r²SCAN gives monoclinic C3Ga3Ti4W2 (space group C2/c) a DOS at EF of 0.31 per eV per atom. r²SCAN gives tetragonal CuIn2PS2 (space group I-4m2) a mean Bader charge on copper atoms of 0.52 e, a mean Bader charge on indium atoms of 1.14 e, a mean Bader charge on phosphorus atoms of -0.97 e and a mean Bader charge on sulfur atoms of -0.92 e. r²SCAN gives ZrIrCu (space group Cmcm) an imaginary part of the interband dielectric function at 3 eV of 16 and an imaginary part of the interband dielectric function at 5 eV of 10. r²SCAN+rVV10 predicts that triclinic C30H39N3O7 (space group P1) has a mean Bader charge on carbon atoms of 0.32 e, a mean Bader charge on hydrogen atoms of 0.07 e, a mean Bader charge on oxygen atoms of -1.20 e and a mean Bader charge on nitrogen atoms of -1.28 e. r²SCAN shifted to the HSE06 gap gives monoclinic AcLiO5U (space group C2/c) a n at 589 nm along the indicatrix axis 13° from the crystallographic c axis of 1.95, a nb(589 nm) of 2.03 and a n(589 nm) at 31° from the a axis of 2.08. r²SCAN gives tetragonal Al4Au3GaSr2 (space group P-4m2) a CIE 1976 lightness of 84, a redness (a*) of 2, a colour coordinate b* of 7 and a chroma C* of 8. r²SCAN gives YBiO2F2 (space group P-4m2) a ΔEf of -2.99 eV/atom. r²SCAN gives HoCuSi (space group P63/mmc) an imaginary part of the interband dielectric function at 3 eV of 7.4 and an imaginary part of the interband dielectric function at 5 eV of 11. r²SCAN+rVV10 predicts that cubic As3Ba4 (space group I-43d) has an EFG Vzz (Ba) of -6.66 ×10²¹ V/m², a quadrupole asymmetry parameter for barium of 0.00, a Ba quadrupolar coupling magnitude of 38.0 MHz, a frequency of the uppermost Ba NQR line of 19.0 MHz, an EFG Vzz (As) of 1.53 ×10²¹ V/m² and a quadrupole asymmetry parameter for arsenic of 0.00. r²SCAN gives monoclinic MoRu2 (space group C2/m) a nearest-neighbour Ru–Ru distance of 2.62 Å and a first-neighbor distance r(Mo–Ru) of 2.63 Å. r²SCAN gives hexagonal Ba2Ga3Zn6 (space group P-62m) a width of the energy range where the principal components of Re ε differ in sign of 0.00 eV and an average interband contribution to Im(ε) in the 800–2500 nm range of 42. r²SCAN gives orthorhombic AuBIr (space group Fddd) an unscreened Drude ħω_p of 3.43 eV, a smallest eigenvalue of the unscreened plasma frequency tensor of 2.83 eV, a lowest plasmon energy of 17.60 eV, a solar absorptance at zero transmittance of 46 %, a visible light transmittance of a 10 nm film of 23 % and a width of the energy range where the principal components of Re ε differ in sign of 0.00 eV. r²SCAN+rVV10 gives rhombohedral AuScSe2 (space group R-3m) an avg. Bader vol. (Au) of 31.6 Å³, an avg. Bader vol. (Sc) of 10.6 Å³ and an avg. Bader vol. (Se) of 30.1 Å³. r²SCAN predicts that tetragonal CaPtZr (space group P4/nmm) has a first-neighbor distance r(Zr–Pt) of 2.69 Å and a first-neighbor distance r(Ca–Pt) of 3.05 Å. r²SCAN gives cubic AlCuIrZr (space group F-43m) a first-neighbor distance r(Ir–Al) of 2.72 Å, a first-neighbor distance r(Zr–Cu) of 2.72 Å and a first-neighbor distance r(Zr–Ir) of 2.72 Å. r²SCAN predicts that cubic AuCuSb (space group F-43m) has an average volume per atom of 19.4 Å^3/atom. r²SCAN gives tetragonal LiSe5Y4 (space group I4/m) an average volume per atom of 23.4 Å^3/atom. r²SCAN gives tetragonal Mg6ScZr (space group P4/mmm) a scandium 3d occupation number per atom of 2.3, a Sc 3d-band center vs. EF (occupied states) of -0.91 eV, a zirconium 4d occupation number per atom of 3.9 and a Zr 4d-band center vs. EF (occupied states) of -1.27 eV. r²SCAN shifted to the HSE06 gap gives CsAgGeF6 (space group P312) an index of refraction at 589 nm for light polarized perpendicular to the c-axis of 1.43 and a real part of the refractive index for E ∥ c at 589 nm of 1.42. r²SCAN gives trigonal AcK3O9Pu2 (space group P3m1) an ab-plane hole mass of 16 m_0. r²SCAN+rVV10 gives NaRuCl6 (space group R-3m) a mn* parallel to the (001) plane of 4.6 m_0 and an electron m* (∥ c) of 4.0 m_0. r²SCAN gives tetragonal Ba2Cu3Ge4In (space group P-4m2) a 450 nm reflectance of 45 %, a 550 nm reflectance of 44 %, a 633 nm reflectance of 46 % and a 650 nm reflectance of 46 %. r²SCAN predicts that rhombohedral Ca2MgNi9 (space group R-3m) has a Drude plasma frequency of 3.23 eV, an RMS Fermi velocity of 2.82 ×10⁵ m/s, a ρ·λ of 15.1 ×10⁻¹⁶ Ω m², a smallest principal plasma frequency of 2.62 eV, a maximum plasma frequency of 3.49 eV and a best-axis ρλ of 13.1 ×10⁻¹⁶ Ω m². r²SCAN gives orthorhombic Fe5NiPt2 (space group Pbam) a ΔEf of -0.20 eV/atom.